orthorhombic Ga1 Hf3 O1 [Cmcm] by r²SCAN -> formation enthalpy -1.37 eV atom⁻¹